DFT results

At the DFT (PBEsol) level, orthorhombic HfTiSi2O8 (space group Cmmm, No. 65) (2/2 superlattice) shows a harmonic mean of the directional hole effective masses of 1.778 m0.
According to rev-vdW-DF2, a sheet of MoTe2 (two layers, turned 180°, Te over Mo) has an E_vac − E_VBM of 5.01 eV.
According to DFT (PBEsol), orthorhombic MnCoPt3Ni3 (space group Pmmm, No. 47) (2/2 superlattice) has a magnetization M of 1.02 μB/atom.
According to r²SCAN+SOC, orthorhombic La6LuSc (space group Pmm2, No. 25) (1/1 superlattice) has a computed band gap of 0.00 eV.
At the optB88-vdW level, rhombohedral MoTeSe (space group R3m, No. 160) shows a bulk modulus B_0 of 44 GPa.
According to rev-vdW-DF2, a two-dimensional structure of GaS (parallel bilayer, S-on-Ga stacking) has a computed E_g^dir of 2.088 eV.
At the rev-vdW-DF2 level, a two-dimensional structure of Ga2TeSe (remark: doubtful) shows an E_vac − E_VBM of 5.64 eV.
At the MS2 level, Sn (space group P63/mmc) shows a computed band gap of 0.00 eV. Measurements on Sn (α (gray tin)) find a band gap of 0.0 eV.
According to rev-vdW-DF2, W4SeTe7 (space group Pm) (remark: doubtful) has an electron band mass of 0.46 m0.
At the DFT (PBEsol) level, trigonal Hf2ZrCB2 (space group P3m1, No. 156) shows a cell volume per atom of 13.4 A^3/atom.
At the PET-OMat-S+D3(BJ) (machine-learned potential) level, a two-dimensional structure of InTe (bilayer, parallel stacking, Te over Te) shows a bilayer E_bind per unit area of 0.172 J/m².
According to DFT (PBEsol), hexagonal TiAl (space group P-6m2, No. 187) (1/1 superlattice) has a density of 3.838 g/cm³, an average nearest-neighbour interatomic distance of 2.835 Å, a unit cell dimension a of 2.845 Å, a lattice parameter c of 4.621 Å, an average distance d_avg from Ti to the 12 nearest atoms of 2.840 Å and an average distance d_avg from Al to the 12 nearest atoms of 2.840 Å. Measurements on TiAl (P4/mmm) find a density of 3.9 g/cm³.